Calculated properties

One triplet O2 molecule in a-HfAl₂O₅ (at one cell's bottleneck, in a ring of 6 Al, 1 Hf and 7 O atoms, centred 1.85 Å from the nearest atom of the undisturbed glass, closest contact O to O 2.13 Å) was studied in r²SCAN+rVV10 (remark: a learned potential made the glass; bonds of the glass change; the search can miss sites where the gas takes an electron or reacts; for the intact gas, which may also react with the glass; the gas is partly an ion, which semilocal DFT favours; some of the gas's spin passes to the glass; one of the path's saddles is unconfirmed, so the barrier may be too low; a lower path may be missing), where its jump length across the barrier equals 1.9 Å, its max net atomic shift over the hop (glass atoms only) equals 2.2 Å, its diffusion barrier of that individual hop from its less stable site, with coarser settings equals 1.72 eV and its migration energy Em for that individual jump from its deeper side, computed with coarser settings equals 2.04 eV.
One NH3 molecule in a-As₂Se₃ (in the limiting constriction of one cell, whose centre lies 2.03 Å from the nearest atom of the undistorted network, shortest contact 2.57 Å for H···Se) was studied in r²SCAN+rVV10 (remark: a learned potential made the glass; a lower path may be missing), where its jump length across the barrier equals 3.9 Å, its max net atomic shift over the hop (glass atoms only) equals 0.9 Å, its diffusion barrier of that individual hop from its less stable site, with coarser settings equals 0.39 eV and its migration energy Em for that individual jump from its deeper side, computed with coarser settings equals 0.80 eV.
One H2O molecule in a-TiO₂ (at one cell's bottleneck, in a ring of 7 Ti and 7 O atoms, centred 1.6 Å from the nearest atom of the undisturbed glass, closest contact H to O 1.48 Å) was studied in r²SCAN+rVV10 (remark: a learned potential made the glass; bonds of the glass change; for the intact gas, which may also react with the glass; a lower path may be missing), where its jump length across the barrier equals 1.3 Å, its max net atomic shift over the hop (glass atoms only) equals 1.7 Å, its diffusion barrier of that individual hop from its less stable site, with coarser settings equals 0.58 eV and its migration energy Em for that individual jump from its deeper side, computed with coarser settings equals 0.80 eV.
Within r²SCAN+rVV10, one H2 molecule in amorphous CaMgSi2O6 (at one cell's bottleneck, in a ring of 2 Ca, 1 Mg, 4 Si and 7 O atoms, centred 1.47 Å from the nearest atom of the undisturbed glass, closest contact H to O 1.75 Å) (remark: a learned potential made the glass; bonds of the glass change) is found to have a jump length across the barrier of 5.3 Å, a max net atomic shift over the hop (glass atoms only) of 0.1 Å, a diffusion barrier of that individual hop from its less stable site, with coarser settings of 0.85 eV and a migration energy Em for that individual jump from its deeper side, computed with coarser settings of 1.15 eV.
One H2 molecule in a-Y₂Si₂O₇ (at one cell's bottleneck, in a ring of 3 Y, 3 Si and 6 O atoms, centred 1.97 Å from the nearest atom of the undisturbed glass, closest contact H to O 1.90 Å) was studied in r²SCAN+rVV10 (remark: a learned potential made the glass), where its jump length across the barrier equals 2.7 Å, its max net atomic shift over the hop (glass atoms only) equals 0.2 Å, its diffusion barrier of that individual hop from its less stable site, with coarser settings equals 0.02 eV and its migration energy Em for that individual jump from its deeper side, computed with coarser settings equals 0.89 eV.